Calculations on Ga2GeSe4 (space group R-3m) with r²SCAN+D4 yield a ΔE_f of -0.49 eV/atom. Calculations on RbCaBi (space group P4/nmm) with r²SCAN+rVV10 yield a ΔE_f of -0.88 eV/atom. With DFT-r2SCAN, we obtain for ordered K2.5Na2.5TlO4 (space group Pmc21) a ΔE_f of -1.29 eV/atom. Calculations on Lu2RuHg (space group P4/mmm) with DFT-r2SCAN yield a ΔE_f of -0.58 eV/atom. With r²SCAN+rVV10, we obtain for RbPt4Si4 (space group I4/m) a ΔE_f of -0.70 eV/atom. With DFT-r2SCAN, we obtain for NaBCl4 (space group I41/a) a ΔE_f of -1.39 eV/atom. With DFT-r2SCAN, we obtain for GdMn2B6 (space group Immm) a ΔE_f of -0.56 eV/atom. With DFT-PBEsol, we obtain for Sr2Mg3PtZn4 (space group P4mm) a ΔE_f of -0.29 eV/atom. When ZrI2 (phase not stated) is measured, the formation enthalpy is -0.895 eV/atom (298 K). Calculations on ZrI2 (zirconium diiodide) (space group R3m) with vdW-DF3-opt2 yield a ΔE_f of -0.92 eV/atom. With DFT-r2SCAN, we obtain for LiIn3 (space group I4/mmm) a ΔE_f of -0.19 eV/atom. Calculations on Ga6PbSi4 (space group R-3c) with DFT-r2SCAN yield a ΔE_f of 0.33 eV/atom. Calculations on La2MgTiO6 (space group P21/c) with DFT-r2SCAN yield a ΔE_f of -3.57 eV/atom. With r²SCAN+rVV10, we obtain for Ag3TeI (space group Pc) a ΔE_f of -0.11 eV/atom. Calculations on ordered SrBiI0.5Cl0.5 (space group P4/nmm) with rev-vdW-DF2 yield a ΔE_f of -1.42 eV/atom. With DFT-HSE06, we obtain for KLiS (space group P4/nmm) a ΔE_f of -1.33 eV/atom. Measurements on ZnTe (zincblende (B3), F-43m) find a formation enthalpy of -120 kJ/mol (298 K). With r²SCAN+rVV10, we obtain for ZnTe (zinc telluride) (space group Cmcm) a ΔE_f of -0.26 eV/atom. With DFT-r2SCAN, we obtain for RhSeCl (space group P63mc) a ΔE_f of -0.74 eV/atom. Calculations on SrGaAl (space group P-6m2) with DFT-r2SCAN yield a ΔE_f of -0.46 eV/atom. Calculations on YSnTe2Se2 (space group P4/nmm) with r²SCAN+rVV10 yield a ΔE_f of -0.99 eV/atom. In experiments on CNI (R3m), the formation enthalpy is 166.2 kJ/mol (298 K). With r²SCAN+rVV10, we obtain for CNI (space group R3m) a ΔE_f of 0.59 eV/atom. Calculations on NaLiNiF6 (space group P312) with r²SCAN+U yield a ΔE_f of -2.34 eV/atom. With DFT-r2SCAN, we obtain for Ca2In (space group Pnma) a ΔE_f of -0.47 eV/atom. Calculations on Mo3Te2O15 (space group Cc) with DFT-r2SCAN yield a ΔE_f of -1.60 eV/atom. Calculations on Li2Ca3Hf8N12 (space group R-3m) with r²SCAN+rVV10 yield a ΔE_f of -1.83 eV/atom. Calculations on Bi(NH2)Se (space group Immm) with optB86b-vdW yield a ΔE_f of -0.18 eV/atom. With r²SCAN+rVV10, we obtain for Ti3PtN (space group I4/mcm) a ΔE_f of -1.38 eV/atom. With DFT-PBE, we obtain for Ca2La3Ge3 (space group P63/mcm) a ΔE_f of -0.71 eV/atom. With DFT-r2SCAN, we obtain for Li3Si2 (space group I41/amd) a ΔE_f of -0.17 eV/atom. With r²SCAN+rVV10, we obtain for YHCl (space group R-3m) a ΔE_f of -1.70 eV/atom. With r²SCAN+rVV10, we obtain for Ba2MnS3 (space group Pnma) a ΔE_f of -2.05 eV/atom. With r²SCAN+D4, we obtain for Ge3TeF6 (space group P1) a ΔE_f of -1.89 eV/atom. With DFT-r2SCAN, we obtain for Zr3ReIn (space group I4mm) a ΔE_f of -0.29 eV/atom.